First-principles data

gas-phase reaction SiCl3(dmp) → SiCl3 + dmp, dmp: 3-dimethylaminopropyl
functional: CCSD(T)//PBE0-D3(BJ)
remark: not checked against measurements
bond dissociation enthalpy at 298 K: 388.3 kJ/mol

the gas-phase reaction BH2(OH) → BH2 + OH
functional: PBE0-D3(BJ)
remark: not checked against measurements
bond dissociation enthalpy at 298 K: 621.0 kJ/mol
reaction entropy at 298 K and 1 bar: 147 J/(mol K)

the gas-phase reaction FeCpH(CO)2 → FeCp(CO)2 + H
functional: PBE0-D3(BJ)
remark: not checked against measurements
bond dissociation enthalpy at 298 K: 245.9 kJ/mol
reaction entropy at 298 K and 1 bar: 126 J/(mol K)

gas-phase reaction Si(NMe2)3(OiPr) → Si(NMe2)3 + OiPr
functional: PBE0-D3(BJ)
remark: not checked against measurements
bond dissociation enthalpy at 298 K: 484.4 kJ/mol
reaction entropy at 298 K and 1 bar: 215 J/(mol K)

gas-phase reaction RuBr3 → RuBr2 + Br
functional: r²SCAN-D4//PBE0-D3(BJ)
remark: not checked against measurements; spin-orbit coupling is treated only roughly
bond dissociation enthalpy at 298 K: 234.4 kJ/mol

gas-phase reaction Cd(OiPr)2 → Cd(OiPr) + OiPr
functional: r²SCAN-D4//PBE0-D3(BJ)
remark: not checked against measurements
bond dissociation enthalpy at 298 K: 270.1 kJ/mol

gas-phase reaction Lu(OtBu)3 → Lu(OtBu)2 + OtBu
functional: ωB97M-V//PBE0-D3(BJ)
remark: not checked against measurements
bond dissociation enthalpy at 298 K: 455.5 kJ/mol
Gibbs energy of reaction at 298 K and 1 bar: 407 kJ/mol
Gibbs energy of reaction at 500 K and 1 bar: 371 kJ/mol
Gibbs energy of reaction at 700 K and 1 bar: 335 kJ/mol

the gas-phase reaction Ca(OAc)2 → Ca(OAc) + OAc
functional: ωB97M(2)//PBE0-D3(BJ)
remark: not checked against measurements
bond dissociation enthalpy at 298 K: 542.5 kJ/mol

the gas-phase reaction ZnEtCl → ZnCl + Et
functional: ωB97M-V//PBE0-D3(BJ)
remark: this method missed its lab check
bond dissociation enthalpy at 298 K: 289.0 kJ/mol
Gibbs energy of reaction at 298 K and 1 bar: 239 kJ/mol
Gibbs energy of reaction at 500 K and 1 bar: 204 kJ/mol
Gibbs energy of reaction at 700 K and 1 bar: 169 kJ/mol

gas-phase reaction YCp3(PMe3) → YCp3 + PMe3
functional: ωB97M(2)//PBE0-D3(BJ)
remark: not checked against measurements
bond dissociation enthalpy at 298 K: 89.6 kJ/mol

gas-phase reaction InMe2(SiMe3) → InMe2 + SiMe3
functional: ωB97M-V//PBE0-D3(BJ)
remark: not checked against measurements
bond dissociation enthalpy at 298 K: 262.0 kJ/mol
Gibbs energy of reaction at 298 K and 1 bar: 215 kJ/mol
Gibbs energy of reaction at 500 K and 1 bar: 181 kJ/mol
Gibbs energy of reaction at 700 K and 1 bar: 147 kJ/mol

the gas-phase reaction GeCl4(C2H4) → GeCl4 + C2H4
functional: CCSD(T)//PBE0-D3(BJ)
remark: not checked against measurements; a ligand is only loosely held
bond dissociation enthalpy at 298 K: 4.8 kJ/mol

the gas-phase reaction ZrCl3(SMe) → ZrCl3 + SMe
functional: PBE0-D3(BJ)
remark: not checked against measurements
bond dissociation enthalpy at 298 K: 342.1 kJ/mol
reaction entropy at 298 K and 1 bar: 159 J/(mol K)

gas-phase reaction Mg(acac)2(SMe2) → Mg(acac)2 + Me2S, acac: acetylacetonato
functional: ωB97M(2)//PBE0-D3(BJ)
remark: not checked against measurements
bond dissociation enthalpy at 298 K: 35.4 kJ/mol

gas-phase reaction TeBr → Te + Br
functional: r²SCAN-D4//PBE0-D3(BJ)
remark: spin-orbit coupling is treated only roughly
bond dissociation enthalpy at 298 K: 229.2 kJ/mol

gas-phase reaction AlCl3(CO) → AlCl3 + CO
functional: ωB97M-V//PBE0-D3(BJ)
remark: this method missed its lab check
bond dissociation enthalpy at 298 K: 45.3 kJ/mol
Gibbs energy of reaction at 298 K and 1 bar: 5 kJ/mol
Gibbs energy of reaction at 500 K and 1 bar: -24 kJ/mol
Gibbs energy of reaction at 700 K and 1 bar: -52 kJ/mol

gas-phase reaction TiF(NMe2)3 → Ti(NMe2)3 + F
functional: r²SCAN-D4//PBE0-D3(BJ)
bond dissociation enthalpy at 298 K: 631.8 kJ/mol

the gas-phase reaction HfCl(NH2)3 → HfCl(NH2)2 + NH2
functional: PBE0-D3(BJ)
remark: not checked against measurements
bond dissociation enthalpy at 298 K: 431.2 kJ/mol
reaction entropy at 298 K and 1 bar: 165 J/(mol K)

gas-phase reaction ZnEt2(py) → ZnEt2 + pyridine, py: pyridine
functional: ωB97M-V//PBE0-D3(BJ)
remark: not checked against measurements
bond dissociation enthalpy at 298 K: 41.8 kJ/mol
Gibbs energy of reaction at 298 K and 1 bar: -8 kJ/mol
Gibbs energy of reaction at 500 K and 1 bar: -44 kJ/mol
Gibbs energy of reaction at 700 K and 1 bar: -80 kJ/mol

gas-phase reaction Zn(NiPr2)2 → Zn(NiPr2) + NiPr2
functional: ωB97M(2)//PBE0-D3(BJ)
remark: not checked against measurements
bond dissociation enthalpy at 298 K: 318.7 kJ/mol

the gas-phase reaction GaMe(OMe)2 → Ga(OMe)2 + Me
functional: ωB97M-V//PBE0-D3(BJ)
remark: not checked against measurements
bond dissociation enthalpy at 298 K: 321.4 kJ/mol
Gibbs energy of reaction at 298 K and 1 bar: 275 kJ/mol
Gibbs energy of reaction at 500 K and 1 bar: 243 kJ/mol
Gibbs energy of reaction at 700 K and 1 bar: 211 kJ/mol

gas-phase reaction InCl2Br → InCl2 + Br
functional: ωB97M-V//PBE0-D3(BJ)
remark: not checked against measurements
bond dissociation enthalpy at 298 K: 304.1 kJ/mol
Gibbs energy of reaction at 298 K and 1 bar: 265 kJ/mol
Gibbs energy of reaction at 500 K and 1 bar: 237 kJ/mol
Gibbs energy of reaction at 700 K and 1 bar: 209 kJ/mol

the gas-phase reaction Ni(CO)3(NMe3) → Ni(CO)3 + NMe3
functional: PBE0-D3(BJ)
remark: this method missed its lab check
bond dissociation enthalpy at 298 K: 68.7 kJ/mol
reaction entropy at 298 K and 1 bar: 169 J/(mol K)

gas-phase reaction Cr(C6H6)(CO)3 → Cr(CO)3 + C6H6
functional: ωB97M-V//PBE0-D3(BJ) in PySCF
remark: not checked against measurements; unsure, as CCSD(T) disagrees; a ground state's spin is unsure
bond dissociation enthalpy at 298 K: 255.9 kJ/mol